Within TASK on r²SCAN geometries, Si-substituted InAlP₂ (P-4m2, 6.25% of Al atoms replaced, dopant density 6.8×10²⁰ cm⁻³) (atomically ordered alloy, neutral dopants on a regular lattice, r2SCAN cell of the dopant-free crystal, SOC off) (remark: the same calculation in HSE06 missed its lab check; the band edge that is followed isn't the host's outermost in this method) is found to have a calculated ΔE_g (undoped host, same electron density, jellium background) of -0.033 eV.